Simulation summary

The band of the Si-N stretch of NH2 bonded to Si (one mode per cell) at the reacting site before the step N-H* + SiMe3(NMe2) → N-SiMe3* + HNMe2 on α-cristobalite SiO2(101) with a surface NH2 density of 4.9 nm⁻² (1.6 nm² cell) was studied in PBEsol (remark: one of several forms of this termination), where its mean length of the stretching bonds equals 1.718 Å.